DFT results

[r2SCAN] CaLa5Mg6 (Cmmm): plasma frequency = 2.24 eV, rms Fermi velocity = 2.47 ×10⁵ m/s, resistivity times mean free path = 26.5 ×10⁻¹⁶ Ω m², lowest plasma frequency = 2.09 eV, highest plasma frequency = 2.31 eV, resistivity times mean free path along best axis = 23.3 ×10⁻¹⁶ Ω m²
[r2SCAN] tetragonal Ca₃Au₂ (P4/mbm): plasma frequency = 3.64 eV, rms Fermi velocity = 4.56 ×10⁵ m/s, resistivity times mean free path = 18.2 ×10⁻¹⁶ Ω m², lowest plasma frequency = 3.38 eV, highest plasma frequency = 4.12 eV, resistivity times mean free path along best axis = 14.2 ×10⁻¹⁶ Ω m²
[r2SCAN] tetragonal MgCo₂Ga (P4/mmm): plasma frequency = 3.65 eV, rms Fermi velocity = 3.90 ×10⁵ m/s, resistivity times mean free path = 15.4 ×10⁻¹⁶ Ω m², lowest plasma frequency = 2.74 eV, highest plasma frequency = 4.03 eV, resistivity times mean free path along best axis = 12.7 ×10⁻¹⁶ Ω m²
[r2SCAN] tetragonal Ni₆AlAs (P4/mmm): plasma frequency = 1.92 eV, rms Fermi velocity = 1.58 ×10⁵ m/s, resistivity times mean free path = 26.4 ×10⁻¹⁶ Ω m², lowest plasma frequency = 1.49 eV, highest plasma frequency = 2.10 eV, resistivity times mean free path along best axis = 22.6 ×10⁻¹⁶ Ω m²